## CdLi4P2 (Pmm2)
derived from G₀W₀@r²SCAN (with r²SCAN's spin-orbit coupling added) results
theoretical absolute offset from 2.3 eV of the G₀W₀ energy gap Eg including spin-orbit interaction: 0.09 eV

## Pb2O3 (R-3)
derived from G₀W₀@r²SCAN (with r²SCAN's spin-orbit coupling added) results
theoretical absolute offset from 2.3 eV of the G₀W₀ energy gap Eg including spin-orbit interaction: 0.46 eV

## ilmenite-type BiNaO3
derived from G₀W₀@r²SCAN (with r²SCAN's spin-orbit coupling added) results
theoretical absolute offset from 2.3 eV of the G₀W₀ energy gap Eg including spin-orbit interaction: 0.76 eV

## CdK4P2 (R-3m)
derived from G₀W₀@r²SCAN (with r²SCAN's spin-orbit coupling added) results
theoretical absolute offset from 2.3 eV of the G₀W₀ energy gap Eg including spin-orbit interaction: 0.33 eV